[r²SCAN+rVV10] clean Si(111)-2×2 with adatoms, band of the bend of SiH bonded to four Si (2 modes per cell) at the reacting site after the step SiH3CH3(g) → SiH2CH3* + H* (at an adatom and the nearest rest atom (bare Si and bare Si)), simulation cell of 1.5 nm² (remark: the product may have lower forms): ω_harm (intensity-weighted mean) = 574 cm⁻¹, ν̃_harm with H replaced by ²H = 422 cm⁻¹